DFT-HSE06 predicts that Au8SnZn2 [C2/m, no. 12] has a calculated E_gap of 0.0 eV.
DFT-HSE06 gives Al2BN2Sb [P3m1, no. 156] a calculated E_gap of 0.0 eV.
DFT-PBEsol predicts that chalcopyrite As2CdSn has a volume per atom of 28 Å3/atom.
DFT-PBEsol gives Ga2SiSe [I-42d] a directional harmonic mean hole mass ⟨1/mh*⟩⁻¹ of 0.169 m0, a VRH shear modulus G of 34.32 GPa, an isotropic Young's modulus in the Voigt–Reuss–Hill (VRH) scheme of 86.92 GPa, an elastic constant C11 of 92.21 GPa and an elastic constant C12 of 48.74 GPa.
DFT-PBEsol gives Cs2NaLaBr2Cl4 [P4/mmm] (P4/mmm order with 33% unlike pairs) a volume per atom of 36 Å3/atom.
DFT-r2SCAN predicts that Co5Pd2Pt2 [C2/m, no. 12] has a density of states within about 0.2 eV of the Fermi energy of 0.761 states/eV per atom, a spin polarisation near the Fermi level of -69.96 % and a highest spin moment of any atom of 2.174 μB.
DFT-HSE06 gives Fe2Co3PtNi2 [Pmm2] (remark: doubtful: it relaxed to a cell whose proportions differ from the given one's by over 8%) a volume per atom of 12 Å3/atom.
MACE-MPA-0 (machine-learned potential) predicts that AgGaO8Se2 [C2/m, no. 12] has a formation energy of -1.0 eV/atom.